When Ni substituting for Al at the (101)[010] symmetric tilt grain boundary in θ-CuAl2 (4.34 solute atoms per nm²) is calculated with r²SCAN (remark: a lower structure of the clean boundary exists), the shortest Ni–Al interatomic distance is 2.36 angstrom, the shortest Ni–Cu interatomic distance is 2.44 angstrom, the Bader partial charge on the Ni solute is -2.09 e and the GB expansion along the plane normal, referenced to the clean GB is -0.12 angstrom.
When nickel on the Al sublattice at the Σ3 (112)[1-10] symmetric tilt grain boundary in RuAl with the CsCl structure (solute concentration per unit boundary area: 2.29 nm⁻²) is calculated with r²SCAN (remark: a lower, rearranged form isn't counted), the shortest Ni–Al interatomic distance is 2.50 angstrom, the shortest Ni–Ru interatomic distance is 2.53 angstrom, the Bader partial charge on the Ni solute is -0.18 e and the GB expansion along the plane normal, referenced to the clean GB is -0.05 angstrom.